{"compound": "Hg₂TaAsO₆", "space_group": "No. 149", "method": "r²SCAN", "magnetic moment [μB per atom]": 0.00}
{"compound": "NaPt", "space_group": "No. 194", "method": "r2SCAN+rVV10", "magnetic moment [μB per atom]": 0.00}
{"compound": "Ba₃TaS₅", "space_group": "No. 193", "method": "r2SCAN+rVV10", "remark": "the magnetic order is undecided", "magnetic moment [μB per atom]": 0.00}
{"compound": "Ce₃Sn", "space_group": "No. 221", "method": "r²SCAN", "magnetic moment [μB per atom]": 1.25}
{"compound": "GdUIr₄", "space_group": "No. 216", "method": "r²SCAN", "magnetic moment [μB per atom]": 1.57}
{"compound": "CaLa₂SnO₆", "space_group": "No. 14", "method": "GGA-PBE", "magnetic moment [μB per atom]": 0.00}
{"compound": "KLa₂TaO₆", "space_group": "No. 14", "method": "r²SCAN", "magnetic moment [μB per atom]": 0.00}
{"compound": "Tl₂GeBr₆", "space_group": "No. 164", "method": "rev-vdW-DF2", "magnetic moment [μB per atom]": 0.00}
{"compound": "kesterite-type Cu₂ZnSiTe₄", "method": "r2SCAN+rVV10", "magnetic moment [μB per atom]": 0.00}
{"compound": "AgLuAu₂Cl₆", "space_group": "No. 2", "method": "r²SCAN", "magnetic moment [μB per atom]": 0.00}
{"compound": "ZrWTe", "space_group": "No. 129", "method": "r2SCAN+rVV10", "magnetic moment [μB per atom]": 0.00}
{"compound": "NiCrO(PO4)", "space_group": "Pnma", "method": "r²SCAN", "magnetic moment [μB per atom]": 0.12}
{"compound": "NbAu₅Ga₂", "space_group": "No. 55", "method": "r²SCAN", "magnetic moment [μB per atom]": 0.00}
{"compound": "GdPt₂Cd₇", "space_group": "No. 47", "method": "r²SCAN", "remark": "the magnetic order is undecided", "magnetic moment [μB per atom]": 0.00}
{"compound": "LaIn₃", "space_group": "No. 194", "method": "GGA-PBE", "magnetic moment [μB per atom]": 0.00}
{"compound": "RbTiCl₃", "space_group": "No. 187", "method": "r2SCAN+rVV10", "magnetic moment [μB per atom]": 0.00}